DFT results

Cs2Au2I3Cl3 (space group Fmm2) | SCAN (remark: doubtful: it includes the strain energy of another functional's geometry) | enthalpy of formation -1.1 eV atom⁻¹
Cd3Se2Te (space group No. 186) | PBEsol | enthalpy of formation -0.5 eV atom⁻¹
PbZrS3 (space group No. 62) | PBE (remark: doubtful: it includes the strain energy of another functional's geometry) | enthalpy of formation -1.1 eV atom⁻¹
In2AlAs3 (space group No. 44) | PBEsol | enthalpy of formation -0.3 eV atom⁻¹